Calculated properties

Task: estimate the r2SCAN result for tetragonal Ga$_4$NP$_2$As (I-42m) (+3.6% shear deformation between [110] and [001]) (remark: without LO-TO splitting).
Answer: highest zone-center phonon 551 cm⁻¹

Q: What does LDA give for Mg6SeS5 (P-62m) (remark: doubtful: it includes the strain energy of another functional's geometry)?
A: The energy of mixing from MgSe and MgS in the P63/mmc structure is 6.810 meV/atom.